crystal, space group, system, method, remark, result
"slab model of the tetragonal Hf0.5Zr0.5O2 (112) surface (P42/nmc, free-standing, 8 cation layers)", -, "indexed on a 3.6 × 3.6 × 5.2 Å cell, Hf and Zr in alternate planes, with 1 H2O taken up on each face per 37 Å² cell", LDA on r²SCAN+rVV10 geometries, the same calculation in r2SCAN+rVV10 missed its lab check; it may have no barrier to the lower form; only metastable, "γ_surf (mean of both faces, relative to the crystal and free H2O at 0 K) 0.74 J m-2"
a free-standing (100) film of 6 cation layers cut from antipolar orthorhombic (Pbca) ZrO2, -, "indexed on a 10.1 × 5.3 × 5.1 Å cell, in-plane lattice relaxed, with areas as cut, bare", LDA on r²SCAN+rVV10 geometries, not checked against measurements, γ_surf (mean of both faces) 1.95 J m-2; energy with respect to the bulk monoclinic (P21/c) phase 569.5 meV per cation; E_rel of the parent crystal (reference: bulk monoclinic P21/c) 26.4 meV per cation; absolute electrostatic potential energy difference between the vacuum regions on either side of the slab 0.00 eV
unsupported (001) nanosheet comprising 4 cationic layers of orthorhombic Pca21-HfO2, -, "polar axis c, with 2 H2O taken up on each face and 1 × (H⁺ taken off on the positive face and H⁺ added on the negative face) per 26 Å² cell", one-shot HSE06 on r²SCAN+rVV10 orbitals and geometries, not checked against measurements, "γ_surf (mean of both faces, relative to the crystal and free H2O at 0 K) -0.10 J m-2; formation energy relative to monoclinic P21/c bulk and gas-phase H2O at 0 K 32.0 meV per cation; E_rel of the parent crystal (reference: bulk monoclinic P21/c) 71.9 meV per cation"
tetragonal zirconium trialuminide, I4/mmm, "(112)-oriented surface, outer planes as cut: AlZr/Al2/AlZr/Al2 at depths of 0.0/0.7/1.4/2.1 Å, axes: 4.0 × 4.0 × 17.3 Å", optB88-vdW//rev-vdW-DF2, not checked against measurements, γ_surf (at mid-range chemical potentials) 1.84 J m-2